{"compound": "perovskite phase of GdScO₃", "system": "(001) film at -2% biaxial strain, space group P21/m, pseudocubic axes a ≤ b", "method": "PBEsol on r2SCAN+rVV10 geometries", "remark": "this method missed its lab check", "optical permittivity along a": 4.95, "optical permittivity along b": 4.68, "optical permittivity along c": 4.95}